crystal & symmetry & theory & remark & θ$_{D}$^el [K] \\
\hline
orthorhombic In$_{2}$Al$_{3}$P$_{3}$S$_{3}$ & #25 & PET-MAD-S 1.6 (machine-learned potential) & - & 329.3 \\
orthorhombic La$_{2}$YRhPd$_{2}$Sn$_{3}$ & #38 & PBEsol & - & 263.5 \\
Cs5AuBr4 & I4/mmm & PBEsol & - & 105.0 \\
orthorhombic SrPtO$_{3}$ & #63 & PBEsol & - & 412.3 \\
orthorhombic Mg$_{3}$MoN$_{3}$ & #63 & PBEsol & - & 631.7 \\
orthorhombic La$_{2}$AsTe & #59 & r²SCAN & - & 247.6 \\
monoclinic TiTaCo$_{2}$Al$_{2}$Ni$_{2}$ & #8 & EAM (force field) & doubtful: it relaxed to a cell whose proportions differ from the given one's by over 8% & 293.8 \\
rhombohedral Mn$_{3}$Cr$_{7}$FeSi$_{5}$ & #160 & MACE-MPA-0 (machine-learned potential) & - & 466.9 \\
monoclinic La$_{3}$Co$_{2}$Ni$_{4}$ & #12 & PBEsol & - & 257.8 \\
trigonal CaMg$_{2}$PBi & #156 & PBEsol & - & 296.4 \\
tetragonal ordered Ta$_{0.5}$Nb$_{0.5}$Sn$_{2}$ & #97 & PET-OMat-S (machine-learned potential) & - & 265.9 \\
MgHg2Zn2Se5 & I-4m2 & PBEsol & - & 195.8 \\